Calculations on a substrate-free SnO2 film (tetragonal rutile, P42/mnm) with (101) orientation and 6 layers of cations (exchange of one O for 2 Cl on both faces, 1 per face per 27 Å² cell) with r²SCAN+rVV10 (remark: not checked against measurements; the k-mesh can miss a band edge) yield an ionization energy averaged over both surfaces of 7.63 eV, an electron affinity referenced to the mean vacuum level of the two surfaces of 6.44 eV and a calculated band gap (counting any surface states) of 1.18 eV.
Calculations on a surface Ru atom (bonded to 9 Ru, and to Cl of the adsorbate; 1.2 Å below the adsorbate-free surface's top heavy atom; one of 2 alike) beside the adsorbed product of the step TiCl4 → TiCl3* + Cl* on (0001) face of ruthenium with 25% of its hcp hollows filled by oxygen in a 2×2 superstructure (adsorbed at a surface density of 0.99 × 10¹⁴ per cm²) with r²SCAN on r²SCAN+rVV10 geometries (remark: the product may have lower forms) yield a ground-state partial charge on Ru from Bader analysis of 0.12 e, a q_Bader(Ru) with the core hole (hole charge included) of -0.18 e and a peak-to-peak variation of the initial-state ruthenium 3d5/2 shift among like atoms of 0.06 eV.
Calculations on the reaction Ru(tmm)(CO)3 → Ru(tmm)(CO)2* + CO (Ru(tmm)(CO)3 = tricarbonyl(trimethylenemethane)ruthenium) on amorphous Si3N4 with 4.3 F and 4.3 NH per nm² (1.16 nm² cell, gas at 10 Pa) with transition-state theory on optB88-vdW//r²SCAN+rVV10 (remark: not checked against measurements; its edge-sharing tetrahedra may be unusually reactive; one patch of a glass that a learned potential made; the slab has a lower form; with estimated vibrations) yield a −kB d ln k_des/d(1/T) of the gaseous product at 250 °C of 0.19 eV and a common logarithm of k_des in s⁻¹ for the volatile product at 250 °C of 11.5.
Calculations on the monoclinic P21/c phase of Hf0.5Zr0.5O2 with 3.12 cat.% Ca, a compensating O-vacancy site fraction of 1.56% and an uncompensated one of 3.12% (cell and ions relaxed to zero stress, single Zr16Hf15CaO61 SQS cell) with r2SCAN (remark: not checked against measurements) yield a tr(ε^S)/3 (static, relative) of 19.6, a ⟨ε∞⟩ of 5.19, a lowest principal static dielectric constant at constant strain of 16.1, an intermediate principal component of the static permittivity tensor (clamped) of 20.2 and a largest principal static εr at constant strain of 22.6.
Calculations on gaseous BH2(NHMe) (name: (methylamino)borane) with ωB97M-V//ωB97X-D3(BJ) yield a vertical ionisation energy (VIE) of 10.28 eV.
Calculations on in-layer S_int in 2H-WS2 (free-standing monolayer, εxx = εyy = −2%) with r²SCAN+rVV10 (remark: the same atoms are lower as another defect; not checked against measurements) yield a binding energy of the free neutral atom to the sheet (positive if bound) of -4.98 eV.
With transition-state theory on HSE06-D3(BJ)//r²SCAN+rVV10, we obtain for MoCl5 adsorbed on a full inhibitor layer of 1,2,4-triazole (bound by triazole + OH* → C2H2N3* + H2O; 3.4 per nm²) on amorphous SiO2 with 4.1 OH/nm² (lateral cell area 1.45 nm², under 10 Pa of gas) (remark: not checked against measurements; one patch of a glass that a learned potential made; the slab has a lower form; with estimated vibrations) a log₁₀ of the equilibrium fractional surface coverage of the undissociated molecule at 400 °C, reactions excluded of -3.6.
With rev-vdW-DF2, we obtain for subsurface interstitial C under the Ir(111) surface (1.7 C atoms/nm², most stable site up to 2.15 Å deep) a height of C relative to the top atomic plane of the clean surface of -0.86 Å, a minimum C–Ir interatomic distance of 2.02 Å and an atoms-in-molecules (AIM) charge of carbon of -0.55 e.
With r²SCAN+rVV10//rev-vdW-DF2, we obtain for SiClI3 adsorbed on the (10-12) facet of NbSi2 with Si as the terminating layer (remark: the same calculation in rev-vdW-DF2 missed its lab check) a ΔE_ads (negative for stable adsorption) of -0.80 eV and an energy of formation from HCl(g), SiH4(g), HI(g) and H2(g) of -3.66 eV.
Calculations on an O atom (bonded to 1 In and 2 Ga; 3.82 Å from the defect) at interstitial H (charge +1; as a hydroxyl; nearest metals Ga at 2.4 Å, Ga at 2.7 Å, Zn at 2.7 Å, Ga at 2.8 Å and Ga at 3.2 Å) in amorphous InGaZnO4 with LAK on r²SCAN geometries (remark: such values missed their lab check; a learned potential made the glass; includes a lasting rearrangement of the glass) yield a ¹⁷O NMR quadrupolar coupling parameter C_Q of 5.07 MHz.
Calculations on bis(tert-butylimido)bis(dimethylamido)molybdenum adsorbed on a full inhibitor layer of pyridine (bound by pyridine → C5H4N* + ½ H2; 4.6 per nm²), less one molecule per cell, on bare Mo(110) surface (lateral cell area: 1.54 nm²) with r²SCAN+rVV10 (remark: its electronic state is in doubt) yield a smallest adsorbate–inhibitor H–H separation of 2.25 Å, a z-position of the precursor Mo relative to the top heavy atom of the undisturbed layer of 4.1 Å and a Bader net charge of the adsorbate of 0.01 e.
With rev-vdW-DF2 on r²SCAN+rVV10 geometries, we obtain for one Ne atom in amorphous SiOCN containing 11 atomic percent hydrogen (modeled as Si40O40N18C10H14) (lowest-energy site in one cell, centered 2.57 Å from the nearest atom of the pristine glass, shortest contact Ne–H 2.57 Å) (remark: not checked against measurements; the glass is a bond-switching model) a solution energy (relative to the free gas, negative if bound) of -0.11 eV.
With HSE06, we obtain for a molybdenum-on-carbon substitution in 4H-silicon carbide (site 2b, first coordination shell 4 × Si, average site–Si distance 1.88 Å) an emission bandwidth at room temperature for hole capture by a center of charge 0 of 0.37 eV.
With r²SCAN+rVV10, we obtain for a free-standing (001) film of 6 cation layers cut from tetragonal (P42/nmc) Hf0.5Zr0.5O2 (indexed on a 3.6 × 3.6 × 5.2 Å cell, Hf and Zr in alternate planes, with 1 HCl taken up on each face per 26 Å² cell) (remark: not checked against measurements; the film left that phase as it relaxed, and what it became depends on the search) an effective coordination number (ECoN) of cation layer 1, counted from the surface (average of the two surfaces) of 5.4, an effective coordination number (ECoN) of cation layer 2, counted from the surface (average of the two surfaces) of 6.6 and an effective coordination number (ECoN) of cation layer 3, counted from the surface (average of the two surfaces) of 6.6.
Calculations on the etch step (*Si)3SiF + H(g) → (*Si)2SiHF + *Si• (H• breaking the Si-Si back bond) on Si(111) capped by a monolayer of F, one on each topmost Si (lateral cell area of 1.15 nm²) with HSE06-D3(BJ)//r²SCAN+rVV10 with a ωB97M-V cluster correction (remark: r2SCAN+rVV10 missed its lab check on barriers; its electronic state is in doubt; semilocal DFT tends to lower or remove radicals' barriers; the saddle may be that of another motion) yield an Ea,rev of 0.96 eV.
With r2SCAN, we obtain for interstitial Si in ScSi (Cmcm) (remark: not checked against measurements; a lower path may exist) a migration volume ΔVm along [010] of 11.7 Å^3, a Vineyard attempt frequency along b of 4.6 THz and a modulus of the imaginary phonon frequency at the saddle-point configuration, jump along [010] of 2.8 THz.
Calculations on an iron-on-hafnium substitution in monoclinic hafnium oxide (P2_1/c) (charge 0, spin 2, about C1 symmetry, nucleus: O with 1 Fe at 2.03 Å and 3 Hf at 2.18 to 2.30 Å, 2.03 Å from the atom with the most spin) with HSE06 (remark: the ground state is unsure) yield a principal component of A(¹⁷O) with the smallest absolute value of 0.46 MHz, a ¹⁷O A-tensor eigenvalue of intermediate magnitude of -4.84 MHz, a largest-magnitude principal value of the ¹⁷O hyperfine tensor of -6.14 MHz and a core-polarisation term of the isotropic ¹⁷O HFCC of -1.23 MHz.
With PBE0-D3(BJ)/SMD//B3LYP-D4 with 12 explicit outer waters, we obtain for ligand substitution in aqueous medium ([Ta(SO4)(OH)3(H2O)2] + H⁺ + HSO4⁻ ⇄ [Ta(SO4)2(OH)(H2O)3] + H2O) (ligand, in any protonation state: sulfate) (remark: not checked against measurements, and ωB97M-V/SMD's mean absolute error on binding constants is 1.8 log units) a logarithm of the equilibrium constant (log_10 K) at 25 °C of -6.5.
Calculations on an O atom (bonded to 1 In and 3 Zn; 3.43 Å from the defect) at interstitial H (charge -1; as a hydroxyl; nearest metals Zn at 2.0 Å, Zn at 2.2 Å, Zn at 2.6 Å, In at 2.6 Å and Zn at 2.7 Å) in amorphous In-Zn oxide (In:Zn = 1:3) with LAK on r²SCAN geometries (remark: such values missed their lab check; a learned potential made the glass; it may ionize in a larger cell; metals trap two of the electrons, and in HSE06 such forms are almost never as stable as charge +1) yield a ¹⁷O NMR quadrupolar coupling parameter C_Q of -2.16 MHz.
Calculations on the gas-phase electron-impact dissociative ionization HfI2 + e⁻ → I⁺ + HfI + 2e⁻ with r²SCAN-D4//ωB97X-D3(BJ) (remark: not checked against measurements; includes a large, rough spin-orbit shift) yield a thermodynamic energy threshold E_thr at 0 K of 14.34 eV.
With LAK with a full core hole on r²SCAN geometries, we obtain for an O atom (neighbours Ga at 1.81 Å (which has 3 O), Ga at 1.90 Å (4 O), Zn at 2.09 Å (4 O); 2.7 Å from the defect) at an O vacancy (charge +2; the missing O was bonded to 2 Ga and 1 Zn; nearest metals Ga at 2.3 Å, Zn at 2.7 Å, Ga at 3.2 Å, Ga at 3.4 Å and Zn at 3.5 Å) in amorphous phase of In-Ga-Zn-O with 1:3:2 cation stoichiometry (remark: such values missed their lab check; a learned potential made the glass) an O K-edge absorption onset shift relative to the same atom without the defect of -1.45 eV and a shift of the intensity-weighted mean energy of the O K-edge absorption vs. the same atom with the defect absent of -0.21 eV.
With ωB97M-V/SMD//B3LYP-D4 with no outer waters, we obtain for the aqueous equilibrium [Mn(H2O)6]³⁺ + F⁻ ⇌ [MnF(H2O)5]²⁺ + H2O (remark: this method missed its lab check; the method's mean absolute error on like measurements is 8.1 log units) a log K for binding at 25 °C of 29.4 and a standard reaction Gibbs energy at 25 °C of -167.9 kJ/mol.
Calculations on a short-circuited Mo(110)/Hf0.5Zr0.5O2(001)/Mo(110) capacitor with a polar Pca2_1 film (8 cation planes thick, ordered alloy, bcc Mo strained to fit the film, abrupt single-domain model, polarization counted from cubic fluorite, with 1/2 F added for each outermost cation at its top interface, at the bottom electrode) with RPBE on r²SCAN+rVV10 geometries (remark: the same calculation in r2SCAN+rVV10 missed its lab check; includes any change in the interface's bonding) yield a ΔΦB for electrons (P away from electrode − P toward electrode) of 0.14 eV.
With CCSD(T)//ωB97X-D3(BJ), we obtain for the gas-phase ion-pair formation e⁻ + Zn(iBu) → Zn⁺ + iBu⁻ + e⁻ (remark: not checked against measurements) a thermodynamic energy threshold E_thr at 0 K of 9.93 eV.